Formula, Space group, Case, Method, Remark, Largest spin moment on one atom [μB]
SrCuMnTe₃, "P2₁/m, monoclinic", -, HISS, -, 4.435
MgMnC₂O₆, "R3̄, rhombohedral", -, mBEEF, -, 4.614
GaAl₅PAs₅, "R3, rhombohedral", "neutral As vacancy (V(As)) (site 1 of 3), 24-atom supercell", SCAN, -, 0.078
M'-YTaO4, P2/c, "Mo substituting for Ta, 1 in 4", r2SCAN meta-GGA, "doubtful: differences from other cells or methods may come from unequal k-meshes, smearings or other settings", 0.548